crystal; space group; system; theory; remark; result
SiO₂; P3₁21, #152; α-quartz, uniaxial compression along [0001], all other stress components relaxed; r²SCAN; -; "transverse strain along [21̄1̄0] at 0.8% compressive strain 0.1 %; transverse strain along [21̄1̄0] at 2% compressive strain 0.3 %; transverse strain along [21̄1̄0] at 4% compressive strain 0.7 %; transverse strain along [21̄1̄0] at 6% compressive strain 1.3 %; transverse strain along [21̄1̄0] at 8% compressive strain 2.1 %; transverse strain along [21̄1̄0] at 10% compressive strain 3.0 %"
bulk CoCl2; R-3m; etch reaction CoCl2(s) + 2 CH4(g) → Co(CH3)2(g) + 2 HCl(g); rev-vdW-DF2//r2SCAN+rVV10; only r2SCAN+rVV10 has a lab check's verdict; ΔE_overall per atom removed 5.74 eV
antiparallel two-layer stack with HfS₂ below, PtSe₂ above and atomic planes ordered AbC BaC from the bottom up; -; site letters run upward, cations lowercase and anions uppercase, layers constrained to equal in-plane lattice constants; HSE06-D3(BJ) on r2SCAN+rVV10 geometries; not checked against measurements; electrostatic potential step Δφ across the slab (vacuum above minus below) -118.2 mV
gas-phase reaction Al(CH3CH(CH2)CH3)2I → Al(CH3CH(CH2)CH3)(CH3)I + CH3CHCH2; -; -; RPBE//PBE0-D3(BJ); not checked against measurements; molar reaction enthalpy at 298 K 38.2 kJ/mol
gaseous Bi(OMe); -; name: methoxobismuth; PBE0-D3(BJ)//ωB97X-D3(BJ); the singlet is spin-contaminated, so the true gap is probably about twice this; triplet-to-singlet electronic energy change 0.29 eV
surface reaction AlH(CH₃)₂Cl* + RhCl₂* ⟶ AlH(CH₃)Cl* + Rh(CH₃)Cl₂* on the Al/Rh-terminated RhAl(110) slab; -; -; RPBE//rev-vdW-DF2; "this method puts whole depositions too far uphill; a bond is so stretched that an adsorbate may be little more than its pieces"; Δ_rE for separately adsorbed species -0.06 eV
CH3O adsorbed on Al/Ir-terminated IrAl(110); -; -; RPBE//rev-vdW-DF2; the same calculation in rev-vdW-DF2 missed its lab check; ΔE_f (vs. CH₄(g), H₂O(g), H₂(g)) 1.14 eV
4H-SiC; P6₃mc, #186; B substituting for C neighboring the C vacancy, kk configuration on the C sublattice in 4H, 0 charge state, total spin 1/2, near-C1 symmetry; HSE; -; "integrated spin density summed over all B sites 0.00 electrons; integrated spin density summed over all C sites 0.30 electrons; integrated spin density summed over all Si sites 0.70 electrons"
gaseous PH2Cl; -; name: chlorophosphine; ωB97M-V without VV10//ωB97X-D3(BJ); -; "permanent dipole moment (PDM) 1.46 D; electronic contribution to the mean static polarizability 6.33 Å3"
Mo(CO)₆ on bare C-type (bixbyite) Y₂O₃(111); -; coverage 0.52 × 10¹⁴ cm⁻², molecular state; RPBE-D3//r2SCAN+rVV10; not checked against measurements; binding energy to the surface (negative if bound) -1.32 eV
SiH/t-MoSi₂(112), Si-terminated surface; -; 1.24 nm² of surface per periodic cell; rev-vdW-DF2; -; "work function Φ at 0.8 nm⁻² 4.53 eV; mean net charge per adsorbate from Bader analysis, coverage 0.8 per nm² -0.03 e; work function Φ at 7.3 nm⁻² 4.54 eV; mean net charge per adsorbate from Bader analysis, coverage 7.3 per nm² 0.02 e; work function Φ at 9.7 nm⁻² 4.48 eV; mean net charge per adsorbate from Bader analysis, coverage 9.7 per nm² -0.01 e"
WBr₂ adsorbed on Si-terminated t-WSi₂(112); -; -; RPBE//rev-vdW-DF2; the same calculation in rev-vdW-DF2 missed its lab check; formation energy, ΔE_form, using solid W, HBr gas and H₂ gas as references -1.93 eV
gas-phase reaction GeH3(OSiMe3) → GeH2 + SiMe3(OH); -; -; r2SCAN-D4//PBE0-D3(BJ); not checked against measurements; enthalpy change of the reaction at 298 K 196.2 kJ/mol
a-SiOCN containing 11 at.% H (Si₄₀O₄₀N₁₈C₁₀H₁₄ cell); -; one H2 molecule, at one cell's bottleneck, in a ring of 8 Si, 1 C, 2 N and 5 O atoms, centred 2.15 Å from the nearest atom of the undisturbed glass, closest contact H to H 2.09 Å; r2SCAN+rVV10; "the glass is a bond-switching model; the top is approximate, as no saddle converged"; "hop length d over the migration barrier 4.7 Å; maximum net displacement of a glass atom in the jump over the barrier 0.0 Å; energy barrier for that single jump from its higher-energy side at coarser settings 0.16 eV; migration energy E_m for that individual jump from its deeper side, computed with coarser settings 0.19 eV"
a-InGaO (In:Ga = 1:1); -; "O atom (bonded to 3 In and 1 Ga; to 2 In and 1 Ga without the defect; 3.51 Å from the defect) at interstitial H (charge +1; as a hydroxyl; nearest metals Ga at 2.4 Å, In at 2.7 Å, Ga at 2.8 Å, In at 2.9 Å and In at 3.1 Å)"; HSE06 on r2SCAN geometries; "such values missed their lab check; a learned potential made the glass; includes a lasting rearrangement of the glass"; oxygen-17 quadrupolar coupling C_Q 2.74 MHz
isolated neutral Ba–La atom pair; -; lowest electronic state found, relative to the separated-atom limit; scalar-relativistic r2SCAN; "not checked against measurements; r2SCAN's free La atom has a configuration that isn't the lowest in CCSD(T)"; "interaction potential at an internuclear distance of 2 Å 8.610 eV; interaction potential at an internuclear distance of 2.2 Å 3.163 eV; interaction potential at an internuclear distance of 2.4 Å 0.640 eV; interaction potential at an internuclear distance of 2.6 Å -0.459 eV; interaction potential at an internuclear distance of 2.8 Å -1.039 eV"